1. CsMnFeS3 (cesium manganese iron sulfide) (space group #20): r2SCAN+rVV10 largest atomic moment 4.14 μB, magnetisation 0.00 T, lead of parallel spins over the best other order -305 meV per magnetic atom
2. NaPd2H2 (sodium palladium hydride) (space group #191): r2SCAN density 6.26 g/cm³, energy above competing phases 141 meV/atom, cohesive energy 2.89 eV/atom, states at Fermi level 0.26 per eV per atom
3. intermetallic MoGa4 (space group #229): r2SCAN density 6.26 g/cm³, cohesive energy 3.57 eV/atom, states at Fermi level 0.04 per eV per atom
4. NaBiF6 (sodium hexafluorobismuthate) (space group #148): r2SCAN mean voltage with Li down to 1.5 V 3.78 V, capacity for Li down to 1.5 V 387 mAh/g, change of volume with Li down to 1.5 V 12 %